DFT results

ωB97X-D3(BJ) gives the gas-phase reaction Hf(CH3O)3Cp + HOSiH2OSiH2OH → Hf(OSiH2OSiH2OH)(CH3O)3 + CpH (second reactant: a molecular model of a pair of neighbouring silanols; surface modeled: silica) (remark: the new group bends back onto the metal, which a surface may not allow) a new Hf–O bond length in the first product of 2.00 angstrom, a Mayer bond order of the new Hf-O bond in the first product of 0.86, a new H–O bond length in the first product of 0.98 angstrom, a Mayer bond order of the new H-O bond in the first product of 0.87 and a Hirshfeld stockholder charge on the first product's hafnium atom of 0.84 e.